DFT results

Task: estimate the LAK on r2SCAN geometries result for an O atom (bonded to 1 In and 2 Ga at 1.81 to 2.13 Å) in non-crystalline InGaZnO₄ formed by cooling at 270 kelvin per picosecond (quenched structure 4, no defects) (remark: such values missed their lab check; a learned potential made the glass).
Answer: ¹⁷O quadrupolar coupling constant C_Q 4.14 MHz